Calculated properties

Rb2KV3Cl18 (Imm2); SevenNet-0 (machine-learned potential); polycrystalline transverse sound velocity: 1.051 km s⁻¹; elastic Debye temperature θD: 111.6 K